Simulation summary

r2SCAN run on amorphous Ga-Zn oxide (Ga:Zn = 1:5), Zn atom (with a share of the trapped electrons; neighbours O at 1.94, 2.10 and 2.14 Å; nearest metal Zn at 2.42 Å; 1.59 Å from the defect) at an O vacancy (charge 0; the missing O was bonded to 1 Ga and 2 Zn; nearest metals Zn at 1.6 Å, Zn at 1.6 Å, Ga at 2.4 Å, Zn at 2.7 Å and Zn at 2.8 Å) (remark: not checked against measurements; a learned potential made the glass; with the core hole its sign may differ) finished: initial-state Zn 1s binding-energy shift (relative to its element's mean in the defect-free film) = 0.51 eV, initial-state Zn 1s binding-energy shift (relative to the same atom without the defect) = 0.47 eV
r2SCAN run on amorphous multicomponent oxide with In, Ga and Zn cations in a mole ratio of 2:1:2, Zn atom (bonded to 4 O; 3.33 Å from the defect) at an O vacancy with one H 2.2 Å away (charge -1; as H on metal; the missing O was bonded to 2 In and 1 Zn; the metals nearest to the vacant site are Zn at 1.7 Å, In at 2.0 Å, In at 2.4 Å, Zn at 2.9 Å and Ga at 3.5 Å) (remark: not checked against measurements; a learned potential made the glass; metals trap two of the electrons, and in HSE06 such forms are almost never as stable as charge +1; without the cell's charged background, about 0.2 eV higher per unit of positive charge; with the core hole its sign may differ) finished: initial-state Zn 1s binding-energy shift (relative to its element's mean in the defect-free film) = 0.41 eV, initial-state Zn 1s binding-energy shift (relative to the same atom without the defect) = 0.28 eV
r2SCAN run on amorphous GaZnO_x (Ga/Zn = 1/2), Zn atom (bonded to 4 O; to 5 O without the defect; 3.89 Å from the defect) at an O vacancy (charge +2; the missing O was bonded to 1 Ga and 3 Zn; nearest metals Ga at 2.1 Å, Zn at 2.3 Å, Zn at 2.4 Å, Zn at 2.5 Å and Zn at 3.2 Å) (remark: not checked against measurements; a learned potential made the glass; without the cell's charged background, about 0.2 eV higher per unit of positive charge; with the core hole its sign may differ) finished: initial-state Zn 1s binding-energy shift (relative to its element's mean in the defect-free film) = 0.11 eV, initial-state Zn 1s binding-energy shift (relative to the same atom without the defect) = 0.59 eV
r2SCAN run on amorphous GaZnO_x (Ga/Zn = 5/1), Zn atom (bonded to 5 O; 3.23 Å from the defect) at interstitial H (charge -1; as a hydroxyl; nearest metals Ga at 2.5 Å, Ga at 2.5 Å, Ga at 2.5 Å, Zn at 2.6 Å and Ga at 3.2 Å) (remark: not checked against measurements; a learned potential made the glass; metals trap two of the electrons; without the cell's charged background, about 0.2 eV higher per unit of positive charge; with the core hole its sign may differ) finished: initial-state Zn 1s binding-energy shift (relative to its element's mean in the defect-free film) = -0.01 eV, initial-state Zn 1s binding-energy shift (relative to the same atom without the defect) = 0.00 eV
r2SCAN run on amorphous GaZnO_x (Ga/Zn = 1/1), Zn atom (bonded to 4 O; 3.76 Å from the defect) at interstitial H (charge -1; as H on metal; nearest metals Zn at 1.6 Å, Zn at 2.0 Å, Zn at 3.2 Å, Ga at 3.2 Å and Zn at 3.5 Å) (remark: not checked against measurements; a learned potential made the glass; usually not the lowest form at this charge; without the cell's charged background, about 0.2 eV higher per unit of positive charge; with the core hole its sign may differ) finished: initial-state Zn 1s binding-energy shift (relative to its element's mean in the defect-free film) = 0.12 eV, initial-state Zn 1s binding-energy shift (relative to the same atom without the defect) = -0.05 eV
r2SCAN run on low-density amorphous InGaZnO4 (5.53 g/cm³), Zn atom (bonded to 4 O; to 5 O without the defect; 3.13 Å from the defect) at an O vacancy holding one H (charge -1; as H on metal; the missing O was bonded to 3 In and 1 Zn; nearest metals Zn at 2.1 Å, In at 2.3 Å, In at 2.5 Å, In at 2.5 Å and In at 2.8 Å) (remark: not checked against measurements; a learned potential made the glass; it may ionize in a larger cell; metals trap two of the electrons, and in HSE06 such forms are almost never as stable as charge +1; without the cell's charged background, about 0.2 eV higher per unit of positive charge; with the core hole its sign may differ) finished: initial-state Zn 1s binding-energy shift (relative to its element's mean in the defect-free film) = -0.11 eV, initial-state Zn 1s binding-energy shift (relative to the same atom without the defect) = 0.00 eV
r2SCAN run on amorphous multicomponent oxide with In, Ga and Zn cations in a mole ratio of 1:1:2, Zn atom (bonded to 4 O; 3.87 Å from the defect) at an O vacancy holding two H (charge 0; as two H on metals; the missing O was bonded to 1 Ga and 2 Zn; nearest metals Ga at 1.9 Å, Zn at 1.9 Å, Zn at 2.1 Å, Zn at 3.1 Å and Ga at 3.3 Å) (remark: not checked against measurements; a learned potential made the glass; with the core hole its sign may differ) finished: initial-state Zn 1s binding-energy shift (relative to its element's mean in the defect-free film) = -0.12 eV, initial-state Zn 1s binding-energy shift (relative to the same atom without the defect) = -0.05 eV
r2SCAN run on amorphous In-Zn oxide (In:Zn = 1:5), Zn atom (bonded to 4 O; 3.31 Å from the defect) at an O vacancy (charge +2; the missing O was bonded to 1 In and 2 Zn; nearest metals In at 2.1 Å, Zn at 2.3 Å, Zn at 2.4 Å, Zn at 3.1 Å and Zn at 3.1 Å) (remark: not checked against measurements; a learned potential made the glass; without the cell's charged background, about 0.2 eV higher per unit of positive charge; with the core hole its sign may differ) finished: initial-state Zn 1s binding-energy shift (relative to its element's mean in the defect-free film) = 0.03 eV, initial-state Zn 1s binding-energy shift (relative to the same atom without the defect) = -0.21 eV